DFT results

Formula & Symmetry & Functional & Permittivity at 633 nm (ε1) & Permittivity at 633 nm (ε2) \\
\hline
SrLaIr$_4$ & F-43m, cubic & r²SCAN & -13 & 32 \\
LiPb$_2$Br$_6$ & Pnnm, orthorhombic & r2SCAN+rVV10 & 3.9 & 1.6 \\
ScVFe & Imma, orthorhombic & r²SCAN & -5.0 & 24 \\
V$_{11}$Rh & Immm, orthorhombic & r²SCAN & -2.6 & 26 \\
Zr$_3$AgZn$_2$ & P4/mmm, tetragonal & r²SCAN & -2.7 & 23 \\
WFeB$_2$ & Amm2, orthorhombic & r²SCAN & 0.63 & 25 \\
Sc$_6$AlSn$_2$ & P-62m, hexagonal & r²SCAN & -2.2 & 18 \\
MgAgAs & F-43m, cubic & r²SCAN & 12 & 12 \\
Sc$_3$TiCu$_2$ & P4mm, tetragonal & r²SCAN & -4.6 & 15 \\
Zr3RhPt2ZnAl2 & Amm2 & r²SCAN & 6.3 & 28 \\
Mn$_2$Fe$_3$ & P4/mmm, tetragonal & r²SCAN & -3.4 & 29 \\
Zr$_3$C$_2$O & C2/m, monoclinic & r²SCAN & -4.0 & 5.9 \\
La2MgIn & P4/mmm & r²SCAN & -3.0 & 22 \\
MgRh2Zn3 & P21/m & r²SCAN & -5.1 & 20 \\
Y$_4$Pd$_3$Ga$_{16}$ & P4/mmm, tetragonal & r²SCAN & -4.7 & 32 \\
Sc$_4$CuZnAl$_2$ & R-3m, rhombohedral & r²SCAN & -0.87 & 21 \\
TaNb$_2$S$_6$ & C2/m, monoclinic & r2SCAN+rVV10 & -0.63 & 6.8 \\
Hf6Sn2B & P-62m & r²SCAN & 2.1 & 24 \\
Y2PtSb & Amm2 & r2SCAN+rVV10 & 10 & 16 \\
AgV4S8 & F-43m & r²SCAN & 3.5 & 11 \\
BaIr$_2$Ga$_9$ & P6/mmm, hexagonal & r²SCAN & 8.6 & 41 \\
LaZn$_6$Ga$_2$ & P4/mmm, tetragonal & r²SCAN & -8.1 & 34 \\
Mn$_2$GaB$_2$ & Cmmm, orthorhombic & r²SCAN & 4.8 & 14 \\
RaHg$_5$ & P6/mmm, hexagonal & r²SCAN & -0.86 & 13 \\